First-principles data

Ge dangling bond backed by Si_2Ge, with added Cl, in the interface region of SiO2 on a strain-relaxed Si0.5Ge0.5(001) substrate, 0.9 Å into the Si0.5Ge0.5 from interface 1 by DFT-r2SCAN (remark: one site in one model; the site was built around H, so may be tight; a lower structure may be missing; not checked against measurements) → ΔE(passivation) with Cl2 molecules as the source or sink of atoms, for εF at midgap in Si0.5Ge0.5 (negative values exothermic) -2.00 eV, passivation energy E_pass (HCl in, 1/2 H2 out, negative = exothermic) at midgap Fermi level of Si0.5Ge0.5 -1.03 eV
oxygen vacancy with an added chlorine atom near the interface of amorphous Al2O3 deposited on monolayer MoS2, 1.5 Å into the amorphous Al2O3 from interface 1 by HSE06+D3(BJ) (remark: one site in one model; includes a wider rearrangement of the stack; a lower structure may be missing; not checked against measurements) → ΔE_pass vs. Cl2 molecules, Fermi level at the monolayer MoS2 midgap (exothermic < 0) -1.96 eV, passivation reaction energy (negative if exothermic) from HCl, releasing 1/2 H2 (Fermi level at mid-gap of monolayer MoS2) -0.99 eV
an O vacancy with added Cl near the interface of orthorhombic HfO2(100) on amorphous SiO2, 0.3 Å into the orthorhombic HfO2 from interface 1 by DFT-HSE06 (remark: one site in one model; includes a wider rearrangement of the stack; not checked against measurements) → passivation reaction energy (negative if exothermic) exchanging atoms with Cl2 molecules, Fermi level at mid-gap of orthorhombic HfO2 -0.97 eV, passivation reaction energy (negative if exothermic) from HCl, releasing 1/2 H2 (Fermi level at mid-gap of orthorhombic HfO2) 0.01 eV
germanium dangling bond with three germanium neighbors after chlorine addition, close to the interface of SiO2 with Ge(001), 1.0 Å into the Ge from interface 2 by DFT-HSE06 (remark: one site in one model; the site was built around H, so may be tight; a lower structure may be missing; not checked against measurements) → passivation reaction energy ΔEr (products minus reactants, Cl2 molecules as the atom reservoir, EF at mid-gap of Ge) -1.41 eV, ΔE_pass (from HCl, 1/2 H2 released, EF at Ge midgap, negative if exothermic) -0.43 eV
Ge dangling bond (backed by three O) with added Cl near the interface of nitrided GeO2 on Ge(001), 5.1 Å into the amorphous GeO2 from interface 1 by HISS (remark: one site in one model; the site was built around H, so may be tight; a lower structure may be missing; not checked against measurements) → passivation reaction energy ΔEr (products minus reactants, Cl2 molecules as the atom reservoir, EF at mid-gap of Ge) -2.62 eV, ΔE_pass (from HCl, 1/2 H2 released, EF at Ge midgap, negative if exothermic) -1.60 eV
an O vacancy with added Cl near the interface of SiO2 on the polar faces of GaN, 0.7 Å into the amorphous SiO2 from interface 1, the Ga face, (0001), of GaN against SiO2 by DFT-r2SCAN (remark: one site in one model; not checked against measurements) → ΔE(passivation) with Cl2 molecules as the source or sink of atoms, for εF at midgap in GaN (negative values exothermic) -3.13 eV, passivation energy E_pass (HCl in, 1/2 H2 out, negative = exothermic) at midgap Fermi level of GaN -2.16 eV